First-principles data

Mo0.25W0.75Te2 on MoSi2N4
functional: HSE06 with r2SCAN's spin-orbit shift
calculated band gap of MoSi2N4: 2.40 eV
calculated band gap of Mo0.25W0.75Te2: 1.22 eV

Sc5Co2In4 [Pbam]
functional: r2SCAN
total magnetic moment per atom: 0.0 μB per atom

MoSe2(0001) on a Sr4P2O(001) substrate
functional: r2SCAN+rVV10 with HSE06 band edges
valence band offset ΔEv (positive if lower in Sr4P2O): -0.594 eV
conduction band offset ΔEc (positive if lower in Sr4P2O): -1.10 eV

Pt(111) on WO3(−101) (monoclinic tungsten trioxide structure)
functional: r2SCAN+rVV10
interlayer distance at the interface: 2.01 Å

AuSn4(001) on a trigonal Pr2O3(0001) substrate
functional: r2SCAN+rVV10
closest atomic contact across the interface: 2.13 Å
potential step due to the interface dipole: 0.443 eV

CuAl(001) on a LaH2(111) substrate
functional: r2SCAN+rVV10
interface separation energy: 1.90 J m⁻²
closest atomic contact across the interface: 1.65 Å
Φ(CuAl) − Φ(LaH2): 1.90 eV

AlSb0.1875As0.8125/AlAs heterojunction on a (001) AlSb0.1875As0.8125 substrate
functional: HSE06 with spin–orbit coupling
conduction band offset ΔEc (positive if lower in AlSb0.1875As0.8125): -0.0546 eV
valence band offset ΔEv (positive if lower in AlAs): 0.250 eV
calculated band gap of AlSb0.1875As0.8125: 1.65 eV
calculated band gap of AlAs: 1.84 eV

Pm-3m SmRh(110) on P63/mcm Sc5Si3(10-10)
functional: r2SCAN+rVV10
interface separation energy: 2.67 J m⁻²
closest atomic contact across the interface: 2.34 Å
Φ(SmRh) − Φ(Sc5Si3): -1.20 eV

Nb3S4(11-20) on a ScAl3C3(10-10) substrate
functional: r2SCAN+rVV10
closest atomic contact across the interface: 2.16 Å
potential step due to the interface dipole: 1.09 eV

P63/mmc Hf(10-10) on P21/m HfS3(001)
functional: r2SCAN+rVV10 with HSE06 band edges
remark: this method failed a lab check: a barrier's change between two metals on one substrate
barrier height ΦBn: -0.237 eV
barrier height ΦBp: 2.18 eV

TiB [Pnma]
functional: r2SCAN
bulk modulus B: 216 GPa

HfO2/LaTl interface
functional: r2SCAN
remark: a learned potential made the glass; this method failed a lab check: effective work function on HfO₂
EWF: 3.25 eV